First-principles data

## Fe3Ni2Pt4 [C2/m, no. 12], (100) facet, d_slab = 3.9 Å
r2SCAN+rVV10 results
magnetic moment: 1.6 Bohr magnetons per atom

## Li2PdSb [F-43m, no. 216], V_Sb[0] defect, 32-site supercell
mBEEF results
D(E) averaged from about 0.4 eV below to about 0.4 eV above EF: 0.313 states/eV per atom